Simulation summary

We ran GGA-PBEsol on tetragonal ordered AlP$_{0.5}$As$_{0.5}$ [P$\bar{4}$m2] (-3% biaxial strain in the (110) plane, other dimensions held) and found that its strain energy per atom is 23.14 meV/atom and its mean in-plane normal stress in the tension-positive convention is -6.046 GPa.
When orthorhombic NbW [Cmmm] is calculated with HSE, the average DOS within approximately ±0.2 eV of the Fermi level is 0.617 states/eV per atom and the Fermi velocity averaged over the Fermi surface is 7.585 10⁵ m/s.
We ran PET-OMat-S+D3(BJ) (machine-learned potential) on tetragonal CIn$_{2}$S [I$\bar{4}$2d] and found that its elastic stiffness constant C$_{44}$ is 53.03 GPa, its Poisson's ratio ν$_{H}$ in the Hill approximation is 0.297, its longitudinal acoustic velocity (polycrystalline average) is 4.845 km s⁻¹, its polycrystalline transverse sound velocity is 2.602 km s⁻¹ and its Debye temperature derived from elastic moduli is 315.1 K.
We ran GGA-PBEsol on zinc-blende Si$_{0.5}$Ge$_{0.5}$ (+2.25% uniaxial strain along [110], other dimensions held) and found that its strain energy per atom is 5.177 meV/atom and its uniaxial stress (tension positive) is 3.504 GPa.
We ran HSEsol+SOC on In4N3P [P3m1] and found that its computed electronic band gap is 0.00 eV.
When Sr3Ca2ZnN3Cl3 [Cm] is calculated with GGA-PBEsol (remark: doubtful), the harmonic average of the effective mass of holes over crystal directions is 1.427 m0.
When Ta3Mo2 [R-3m] is calculated with HSE, the bulk modulus B$_{0}$ is 236 GPa.
When rhombohedral Bi$_{6}$O$_{12}$W [R$\bar{3}$] is calculated with GGA-PBEsol, the direction-averaged optical dielectric constant is 7.137, the direction-averaged n(0) is 2.672 and the signed birefringence (n$_{ε}$ − n$_{ω}$) is -0.085.